When one H2S molecule on free-standing monolayer h-BN with a ten-atom, two-ring pore whose 8 edge atoms are each terminated by one H (at the saddle point for crossing the sheet, with one of the relaxed defect's two inequivalent sides defined as upper) is calculated with r²SCAN+rVV10 (remark: within the noise), the 8th highest normal-mode frequency of the guest in the harmonic, frozen-sheet approximation is 87 cm⁻¹ and the imaginary frequency along the reaction coordinate with the sheet fixed is 76 cm⁻¹. When one H atom on freestanding graphene with an SW defect (at the penetration transition state) is calculated with r²SCAN+rVV10 (remark: bonds of the sheet break open), the ω_max of the guest (harmonic, fixed sheet) is 3543 cm⁻¹, the 2nd highest harmonic vibrational frequency of the guest (sheet fixed) is 1251 cm⁻¹ and the 3rd-highest guest vibrational wavenumber in the frozen-sheet harmonic approximation, imaginary as negative is -225 cm⁻¹.